Calculations on LiZnAs (P4/nmm) with DFT-r2SCAN yield an atomic volume of 17 Å³ per atom.
With DFT-r2SCAN, we obtain for hafnium cadmium nitride (Hf2CdN) (No. 63) a ΔHf of -1.0 eV/atom.
With DFT-r2SCAN, we obtain for the (11-20) surface of Sr3(BO3)2 (R-3c) (on: cation) (remark: with the H2O split) an energy of adsorption of H2O at a metal or metalloid ion site of -1.45 eV and a relative energy of adsorption ΔEad(CO) − ΔEad(H2O) at a surface metal or metalloid ion of 1.05 eV.
Calculations on Zn2AuBS4 (I-42m) with DFT-HSE06 yield a computed band-gap energy of 2.4 eV.
With r2SCAN+rVV10, we obtain for sodium palladium fluoride (Na2PdF5) (No. 14) a maximum atomic magnetic moment μ_max of 0.56 μ_B, a volume magnetization μ0M of 0.00 T and a magnetic energy difference ΔE = E_other − EFM (lowest-energy other order) of -59 meV per magnetic atom.
With r2SCAN+U, scaled to measurement, we obtain for calcium indium oxide (Ca3In2O6) (No. 26) a Mn²⁺ luminescence energy from r2SCAN+U of 1.86 eV.
With r2SCAN+rVV10, we obtain for AgCuIn2Te2Se2 (11-1) (No. 5) a specific surface energy of 0.5 J/m².
With r2SCAN+rVV10, we obtain for the (101) face of Ti-Cu-In compound Ti2CuIn (No. 123) a specific surface energy of 1.8 J/m².